Simulation summary

gaseous Si(nBu)Cl2⁻, singlet, anion of: butyldichlorosilicon by ωB97X-D3(BJ) → centre-to-ligand Si–C distance 1.928 Å, centre-to-ligand Si–Cl distance 2.219 Å, angle subtended at Si by C and Cl 95 °, angle subtended at Si by two Cl atoms 98 °